Simulation summary

Compound  Case  Method  Remark  Energy of the heaped or upright form less the flat-lying form [eV]
W_6 cluster on the clean Ti-terminated TiN(111) surface  no reaction with the surface  DFT (PBEsol)  the same calculation in r2SCAN+rVV10 missed its lab check; a larger cell may hold a lower, longer shape; the slab's magnetism may be an artefact  0.89
Ti_6 on α-cristobalite SiO2(101) with 4.9 F/nm²  no reaction with the surface  DFT (PBEsol)  the same calculation in r2SCAN+rVV10 missed its lab check; may include a change of the surface itself; an atom lies within the surface; rests on an intact structure that is metastable against reacting with the surface; the program warned about an electronic state; the flat form isn't level  -2.64
cluster of 6 Ag atoms on the bare (0001) surface of α-Al2O3  no reaction with the surface  r2SCAN+rVV10  this method missed its lab check; the flat form isn't level  0.37
Sb_2 on Si(111) terminated with 1 ML CH3, counted as one CH3 per top Si atom  no reaction with the surface  r2SCAN+rVV10  this method missed its lab check  0.07
6-atom Al cluster on Ru(0001), with a full layer of H in fcc hollows  no reaction with the surface  DFT (PBEsol)  the same calculation in r2SCAN+rVV10 missed its lab check; a larger cell may hold a lower, longer shape; rests on an intact structure that is metastable against reacting with the surface  0.67